DFT results

compound; symmetry; functional; theoretical band gap in one spin channel [eV]
Ba3TiIr2O9; P63/mmc; hybrid DFT (HSE06); 3.48
orthorhombic Ag8MnSe6; Pmn21; hybrid DFT (HSE06); 1.38